Computed values

With r²SCAN, we obtain for hexagonal GdScO3 (gadolinium scandate) (No. 194) (remark: doubtful) a hole effective mass mh* harmonically averaged over directions of 1.499 m_e. With GGA-PBEsol, we obtain for hexagonal KLuO2 (No. 194) a hole effective mass mh* harmonically averaged over directions of 1.215 m_e, a VRH shear modulus G of 56.49 GPa, an aggregate Young's modulus Y (VRH) of 140.9 GPa, a C11 of 211.4 GPa and a C12 of 56.87 GPa. Calculations on trigonal Sn2TeS6 (No. 162) with TASK yield a hole effective mass mh* harmonically averaged over directions of 1.353 m_e. With r2SCAN+rVV10, we obtain for rhombohedral MoH3F3 (No. 160) (at 8 GPa) a hole effective mass mh* harmonically averaged over directions of 1.554 m_e. Calculations on tetragonal B2PAs (No. 122) (+1.6% uniaxial strain along [001]) with GFN1-xTB (tight binding) yield a hole effective mass mh* harmonically averaged over directions of 0.218 m_e, an E_strained − E_unstrained of 2.518 meV/atom and an axial stress under uniaxial loading (tensile positive) of 4.060 GPa. With GGA-PBEsol, we obtain for Ca3SeO6 (R-3) a hole effective mass mh* harmonically averaged over directions of 2.243 m_e, a VRH shear modulus G of 56.92 GPa, an aggregate Young's modulus Y (VRH) of 147.5 GPa, a C11 of 223.3 GPa and a C12 of 84.46 GPa. With r2SCAN+rVV10, we obtain for Sc2GeO5 (C2/c) (+2% uniaxial strain along [010], other dimensions held) (remark: doubtful) a hole effective mass mh* harmonically averaged over directions of 2.795 m_e. Calculations on orthorhombic CClN (No. 59) (at 3 GPa) with r2SCAN+D3(BJ) (remark: doubtful) yield a hole effective mass mh* harmonically averaged over directions of 2.118 m_e.